Simulation summary

interstitial O in amorphous In-Ga-Zn oxide (In:Ga:Zn = 2:1:2), mean over sites by HSE06 (relaxed in HSE06) (remark: a learned potential made the glass; not checked against measurements, and a related check on crystals missed) -> effective electron–electron correlation energy U -0.87 eV
self-trapped hole center in the peroxide configuration (q = +2) in amorphous In-Ga-Zn oxide (2:1:3 cation ratio), on atoms near (within a few Å of) an O site of the highest valence state, which started with Zn bonds of 1.89, 1.92 and 1.96 Å and one In bond of 2.11 Å by HISS (remark: a learned potential made the glass; not checked against measurements, and a related check on crystals missed; a single hole may be bound too weakly; one site in one model) -> effective electron–electron correlation energy U -1.79 eV
oxygen vacancy near the a-Al₂O₃/a-InGaZnO₄ interface, 2.4 Å deep in the a-InGaZnO₄ layer measured from interface 1, bonded to 2 Ga and 1 Zn by HSE06 (remark: one site in one model; a nearby site is lower; a lower state of another sort isn't counted; not converged with the cell's size; a lower structure may be missing; this method missed its lab check) -> effective correlation energy U (negative for negative-U behavior), charge state +1 -0.61 eV
C vacancy near the interface of SiO2 on 4H-SiC(11-20), in 4H-SiC, 3.8 Å from interface 1, site coordinated by 4 Si by HSE06 (remark: one site in one model; this method missed its lab check) -> effective correlation energy U (negative for negative-U behavior), charge state +1 0.15 eV, effective correlation energy U (negative for negative-U behavior), charge state 0 1.17 eV, effective correlation energy U (negative for negative-U behavior), charge state -1 0.00 eV
interfacial O vacancy in the SiO₂/Si(001) model 2, within a-SiO₂, 5.2 Å beyond interface 1, first shell of 2 Si by TASK (remark: one site in one model; the same calculation in HSE06 missed its lab check) -> effective correlation energy U (negative for negative-U behavior), charge state +1 -2.16 eV
O vacancy near the interface between amorphous HfO₂ and monolayer WS₂, HfO₂ on top, within a-HfO₂, 5.2 Å beyond interface 1, first shell of 4 Hf by HSE06+D3(BJ) (remark: one site in one model; includes a wider rearrangement of the stack; not converged with the cell's size; a lower structure may be missing; this method missed its lab check) -> effective correlation energy U (negative for negative-U behavior), charge state +1 -1.69 eV
O interstitial in amorphous In-Ga-Zn-O (In:Ga:Zn = 1:4:1), at a site where it rests at charge 0 as a peroxide ion, with O bonded to Ga at 1.84 Å, Zn at 2.04 Å, and O bonded to In at 2.22 Å, Ga at 2.28 Å by HSE06 (remark: a learned potential made the glass; not checked against measurements, and a related check on crystals missed; a single hole may be bound too weakly; one site in one model; includes a lasting rearrangement of the glass; a lower form of another sort isn't counted) -> effective electron–electron correlation energy U -1.13 eV
N on O's site in amorphous InGaZnO4, at an O site originally bonded to Ga at 1.81 Å, Zn at 2.00 Å, In at 2.10 Å by HSE06 (remark: a learned potential made the glass; not checked against measurements, and a related check on crystals missed; a single hole may be bound too weakly; one site in one model) -> effective electron–electron correlation energy U -0.09 eV
O interstitial in amorphous In-Zn-O (In:Zn = 5:1), site that at defect charge 0 hosts a peroxo group, with two O–In bonds of 2.16 and 2.24 Å from one O and two of 2.16 and 2.28 Å from the other by r2SCAN (remark: a learned potential made the glass; not checked against measurements, and a related check on crystals missed; a single hole may be bound too weakly; one site in one model; includes a lasting rearrangement of the glass) -> effective electron–electron correlation energy U -0.42 eV
vacant Si site near the interface between a pseudomorphic Si₀.₇₅Ge₀.₂₅ layer and its Si(001) substrate, d_int = 7.6 Å in Si₀.₇₅Ge₀.₂₅ (interface #1), 1NN shell: 1 Ge, 3 Si by HISS (remark: one site in one model; the same calculation in HSE06 missed its lab check) -> effective correlation energy U (negative for negative-U behavior), charge state +1 0.25 eV, effective correlation energy U (negative for negative-U behavior), charge state 0 0.61 eV, effective correlation energy U (negative for negative-U behavior), charge state -1 0.32 eV
H at an interstitial site near the interface between (0001)-oriented 4H-SiC and its Al₂O₃ overlayer, 3.7 Å into the amorphous Al2O3 from interface 1, the Si face, (0001), of 4H-SiC against Al2O3, bonded to 1 O at charge +1, bonded to 2 Al at charge -1 by HISS (remark: one site in one model; its depth differs with its charge; the same calculation in HSE06 missed its lab check) -> effective correlation energy U (negative for negative-U behavior), charge state 0 -3.69 eV
an O vacancy near the interface of SiO2 on Si3N4, 0.4 Å into the amorphous Si3N4 from interface 2, at a site bonded to 2 Si by HISS (remark: one site in one model; the same calculation in HSE06 missed its lab check) -> effective correlation energy U (negative for negative-U behavior), charge state +1 -1.06 eV
N on O's site in amorphous In-Ga oxide (In:Ga = 2:1), at an O site originally bonded to Ga at 1.90 Å, In at 2.03 Å, In at 2.18 Å by HSE06 (relaxed in HSE06) (remark: a learned potential made the glass; not checked against measurements, and a related check on crystals missed; one site in one model) -> effective electron–electron correlation energy U 0.07 eV
O interstitial in amorphous In-Ga-Zn-O (In:Ga:Zn = 1:3:2), where the defect of charge 0 is a peroxide species, first O coordinated to Ga at 1.87 Å and Zn at 2.06 and 2.44 Å, second to Zn at 1.94 and 1.99 Å by HSE06 (remark: a learned potential made the glass; not checked against measurements, and a related check on crystals missed; a single hole may be bound too weakly; one site in one model) -> effective electron–electron correlation energy U -1.33 eV
interstitial O in amorphous In-Ga oxide (In:Ga = 3:1), at a site where it rests at charge 0 as a peroxide ion, with O bonded to Ga at 1.96 Å, In at 2.20 Å, and O bonded to Ga at 1.88 Å, In at 2.56 Å by HISS (remark: a learned potential made the glass; not checked against measurements, and a related check on crystals missed; a single hole may be bound too weakly; one site in one model) -> effective electron–electron correlation energy U -0.98 eV
Si dangling bond backed by two Si and one Ge near the interface of the HfO₂/SiO₂ stack on Si₀.₇₅Ge₀.₂₅(001) strained to Si, 0.5 Å below interface 1 on the Si₀.₇₅Ge₀.₂₅ side, top SiO₂/Si₀.₇₅Ge₀.₂₅(001) interface by TASK (remark: one site in one model; the same calculation in HSE06 failed its lab check on Si and SiC) -> effective correlation energy U (negative for negative-U behavior), charge state 0 0.76 eV